Calculated properties

At the HSE06 level, a regular O atom near the interface of amorphous HfO2 on amorphous InGaZn4O7 (5.4 Å into the amorphous HfO2 from interface 1, total charge +1, reaction: O-H → H on another O, sought towards the channel's middle) (remark: one path at one site in one model; the start is hardly a minimum; not checked against measurements) shows a forward energy barrier of 0.02 eV and a reaction energy (negative = exothermic) of -0.72 eV. At the r²SCAN level, oxygen vacancy (V_O) close to the interface between amorphous La$_2$O$_3$ and amorphous SiO$_2$ (1.8 Å into the amorphous La2O3 from interface 1, total charge 0, reaction: the O vacancy + H2 → 2 H on its cations) (remark: one path at one site in one model; a lower spin state wasn't relaxed; not checked against measurements) shows a forward energy barrier of 0.21 eV.